First-principles data

With HSE06 hybrid DFT, we obtain for AgCsF₆Hf [No. 149] an electron band mass of 0.69 m_0. With r2SCAN+D3(BJ), we obtain for KNaO₆Zr₂ [No. 8] an electron band mass of 1.22 m_0. With MS0, we obtain for Ba2SiGeO6 [Fm-3m] an electron band mass of 0.10 m_0. Calculations on Ba₂CaGeTe₄ [No. 10] with DFT-LDA (remark: doubtful) yield an electron band mass of 0.39 m_0. With GGA-PBEsol, we obtain for AlRbS₄Zn₂ [No. 121] an electron band mass of 0.19 m_0. Calculations on AlB₂GaN₄ [No. 6] with GGA-PBEsol yield an electron band mass of 0.79 m_0. With r2SCAN meta-GGA, we obtain for Ba₄MgTe₅ [No. 139] an electron band mass of 0.42 m_0. With TASK, we obtain for Cs₂H₆Si [No. 225] an electron band mass of 0.45 m_0.